First-principles data

compound  space group  method  density of electronic states g(E) within roughly 0.4 eV on either side of the Fermi level [states/eV per atom]
Zr<sub>2</sub>TaRu<sub>6</sub>Al<sub>3</sub>  Cmmm  HSE06  0.282